## (111) ZnCu2SiTeS3 surface [#8]
r2SCAN results
specific surface energy: 0.46 J m⁻²

## (210) AlLaN2 surface [#33]
r2SCAN results
specific surface energy: 1.14 J m⁻²

## TlSn2Br5 [Pna21], (011) surface
r2SCAN+rVV10 results
specific surface energy: 0.20 J m⁻²

## (111) cubic tin(IV) oxide surface [#205]
r2SCAN+rVV10 results
specific surface energy: 1.56 J m⁻²

## (11-21) Be3Co3SiB2 surface [#189], spin polarisation off
PBEsol results
specific surface energy: 1.79 J m⁻²

## Ba2Bi6O8Se3 [P-4m2], (001) surface, another cut
r2SCAN+rVV10 results
specific surface energy: 0.69 J m⁻²

## (101) MoTi2Si surface [#40]
r2SCAN results
specific surface energy: 2.05 J m⁻²

## (001) Al5Ti surface [#10]
r2SCAN results
specific surface energy: 1.09 J m⁻²

## (102) Fe2Mn2PS3 surface [#38]
r2SCAN results
specific surface energy: 0.72 J m⁻²

## (100) Bi2CaO4 surface [#12]
r2SCAN results
specific surface energy: 0.06 J m⁻²

## (0001) zirconium(IV) selenide surface [#166]
r2SCAN+D4 results
specific surface energy: 0.10 J m⁻²

## (0001) In2BaTe2 surface [#166]
r2SCAN+rVV10 results
specific surface energy: 0.34 J m⁻²